First-principles data

Ba$_3$Nb$_2$S$_7$ in I4/mmm, #139, Sb substitutional on Nb (Sb$_{\mathrm{Nb}}$), substituted fraction x = 1/4
functional: r²SCAN+SOC
density of states within about 0.4 eV of the Fermi energy: 0.311 states/eV per atom

LaCuO$_3$ in R-3c, #167, As substitutional on Cu (As$_{\mathrm{Cu}}$), substituted fraction x = 1/8
functional: HSEsol
remark: doubtful: the cells may differ in a second way, such as a distortion that only some of them made, so their differences needn't come from the stated change
density of states within about 0.4 eV of the Fermi energy: 0.062 states/eV per atom

famatinite (Cu$_3$SbS$_4$), Pb substitutional on Cu (Pb$_{\mathrm{Cu}}$) (site 2 of 2), substituted fraction x = 1/12
functional: DFT-LDA
density of states within about 0.4 eV of the Fermi energy: 0.369 states/eV per atom

TiTa$_5$NiPt in Pmm2, #25
functional: AM05
density of states within about 0.4 eV of the Fermi energy: 0.763 states/eV per atom
energy of mixing ΔE$_{mix}$ (reference states: TiTa$_5$Pt$_2$ and TiTa$_5$Ni$_2$, both in space group P-4m2): 2.122 meV/atom

ScPd$_5$Te in P4/mmm, #123, Br substitutional on Te (Br$_{\mathrm{Te}}$), substituted fraction x = 1/4
functional: MS-PBEl
density of states within about 0.4 eV of the Fermi energy: 0.395 states/eV per atom

MgCo$_2$P$_2$ in Fmmm, #69
functional: HSE06 hybrid DFT
density of states within about 0.4 eV of the Fermi energy: 0.337 states/eV per atom

Ca2Cu4Zn3Al in P-4m2, neutral Al-on-Cu antisite (site 3 of 3), 30-atom cell
functional: SOGGA11
density of states within about 0.4 eV of the Fermi energy: 0.433 states/eV per atom

PtNi$_4$ in I4/m, #87
functional: r2SCAN meta-GGA
density of states within about 0.4 eV of the Fermi energy: 1.125 states/eV per atom
spin polarisation near the Fermi level: -72.98 %
highest spin magnetic moment among all atomic sites: 0.845 μ_B

Ba$_2$ZnSi$_3$ in Fmmm, #69, Al substitutional on Zn (Al$_{\mathrm{Zn}}$), substituted fraction x = 1/4
functional: vdW-DF-cx
density of states within about 0.4 eV of the Fermi energy: 0.432 states/eV per atom

Zr$_4$RuN$_2$ in Cmcm, #63
functional: BEEF-vdW
density of states within about 0.4 eV of the Fermi energy: 0.514 states/eV per atom

Ti$_2$TaPt$_3$ in Imma, #74, Nb substitutional on Ti (Nb$_{\mathrm{Ti}}$) (next to 8 Pt, 2 Ta and 2 Ti), substituted fraction x = 1/12
functional: HSE06 hybrid DFT
density of states within about 0.4 eV of the Fermi energy: 0.596 states/eV per atom

La$_4$RuSn in C2/c, #15, Ca substitutional on La (Ca$_{\mathrm{La}}$) (next to 8 La, 2 Ru and 2 Sn), substituted fraction x = 1/16
functional: DFT (PBEsol)
remark: doubtful: the cells may differ in a second way, such as a distortion that only some of them made, so their differences needn't come from the stated change
density of states within about 0.4 eV of the Fermi energy: 0.985 states/eV per atom